Simulation summary

SnZr₃O₇ [P2₁/m, monoclinic]; r2SCAN meta-GGA; crystallographic density Dx: 5.19 g/cm^3; energy relative to the most stable decomposition products: 121 meV/atom; E_coh per atom: 6.85 eV atom⁻¹
CoFe₉Mn₃ [P1, triclinic]; r2SCAN meta-GGA; crystallographic density Dx: 7.70 g/cm^3; energy relative to the most stable decomposition products: 103 meV/atom; E_coh per atom: 4.29 eV atom⁻¹; DOS at EF: 0.64 per eV per atom
GaInZn₂O₅ [P6₃/mmc, hexagonal]; r2SCAN meta-GGA; crystallographic density Dx: 6.22 g/cm^3; energy relative to the most stable decomposition products: 16 meV/atom; E_coh per atom: 4.31 eV atom⁻¹
Sn₈ZnCd₇Cu₁₆S₃₂ [I-42m, tetragonal]; r²SCANh; crystallographic density Dx: 4.75 g/cm^3; energy relative to the most stable decomposition products: 1 meV/atom
C15 W₂Hf; r2SCAN meta-GGA; crystallographic density Dx: 16.62 g/cm^3; energy relative to the most stable decomposition products: -166 meV/atom; E_coh per atom: 7.60 eV atom⁻¹; DOS at EF: 0.36 per eV per atom; vs observed: density 16.8 g/cm³ (approximate)
BaB₂Se₆ [C2/m, monoclinic]; r2SCAN meta-GGA; crystallographic density Dx: 4.41 g/cm^3; energy relative to the most stable decomposition products: 108 meV/atom; E_coh per atom: 3.88 eV atom⁻¹
FeYBa₂O₅ [P2₁/c, monoclinic]; r²SCAN+U; crystallographic density Dx: 5.51 g/cm^3; energy relative to the most stable decomposition products: -6 meV/atom
InCdGeAs₃ [Cm, monoclinic]; r²SCAN+rVV10; crystallographic density Dx: 5.56 g/cm^3; energy relative to the most stable decomposition products: 29 meV/atom; E_coh per atom: 3.05 eV atom⁻¹; DOS at EF: 0.04 per eV per atom
chalcopyrite AISe [I-42d, tetragonal]; r2SCAN meta-GGA; crystallographic density Dx: 5.63 g/cm^3; energy relative to the most stable decomposition products: -34 meV/atom; E_coh per atom: 3.12 eV atom⁻¹; vs observed: density 5.82 g/cm³ (chalcopyrite, 298 K), cohesive energy 3.122 eV per atom (heat of atomization)
Ni₂ScGe [P6₃/mmc, hexagonal]; r2SCAN meta-GGA; crystallographic density Dx: 6.91 g/cm^3; energy relative to the most stable decomposition products: 27 meV/atom; E_coh per atom: 4.94 eV atom⁻¹; DOS at EF: 0.51 per eV per atom
CuAl2-type dimolybdenum boride; r2SCAN meta-GGA; crystallographic density Dx: 9.24 g/cm^3; energy relative to the most stable decomposition products: 24 meV/atom; E_coh per atom: 6.14 eV atom⁻¹; DOS at EF: 0.66 per eV per atom; vs observed: density 9.31 g/cm³ (X-ray density)
La4Ti3O12 [R-3]; r²SCAN+U; crystallographic density Dx: 6.31 g/cm^3; energy relative to the most stable decomposition products: 8 meV/atom